DFT results

Within PBEsol, calcium cadmium fluoride (CaCdF₄) (Pmmn, no. 59) (2 + 2 superlattice) is found to have a ΔEf of -3.06 eV atom⁻¹.
Within HSE06, GaB2N2P (I-4m2) (at 6 GPa) is found to have a computed Eg (direct) of 1.948 eV.
Within HSE06, MnCr2Se4 (P-1) (-3% biaxial strain in the (001) plane) is found to have a largest local magnetic moment (spin contribution) of 4.334 Bohr magnetons.
CaFeOTe (P21/m) was studied in PBEsol+SOC, where its net magnetic moment μ equals 0.00 Bohr magnetons per atom.
Within SevenNet-l3i5 (machine-learned potential), Al₃PAs₂ (P3m1, no. 156) (on the lattice of Al3PSb2) (remark: without LO-TO splitting) is found to have a highest Γ-point phonon frequency of 338 1/cm.
Within DD-RSH-CAM+SOC, ordered Mg₀.₂₅Cd₀.₂₅Zn₀.₅S (P-42m, no. 111) is found to have a computed Eg (direct) of 3.816 eV.
calcium aluminum arsenide (CaAlAs) (I4/mmm, no. 139) was studied in OFR2, where its DOS within ~0.2 eV of EF equals 0.494 states/eV per atom.
titanium nickel silicide (TiNiSi₂) (P4/nmm, no. 129) was studied in r2SCAN, where its stiffness matrix element C33 equals 204.1 GPa, its stiffness matrix element C44 equals 123.2 GPa, its isotropic Poisson ratio (VRH) equals 0.218, its polycrystalline P-wave velocity equals 7.302 km/s, its vt (polycrystal) equals 4.386 km/s and its Debye temperature from elastic constants equals 610.4 K.